{"formula": "monoclinic Nb4Ta2As3P3", "sg": "Cm", "case": "vanadium-for-niobium substitution (site 1 of 4), 1 out of 12", "xc": "DFT (r2SCAN)", "a-axis length [angstrom]": 12.05, "cell length b [angstrom]": 3.406, "lattice parameter c [angstrom]": 10.09, "doped-site bond distance d_avg, averaged over the 6 nearest neighbours [angstrom]": 2.515, "relative change in mean atomic volume [%]": -0.799}
{"formula": "monoclinic TiZrGe2O8", "sg": "Cm", "xc": "DFT (PBEsol)", "computed widest DOS gap near the Fermi level EF [eV]": 2.864, "computed E_LUMO − E_HOMO [eV]": 2.864}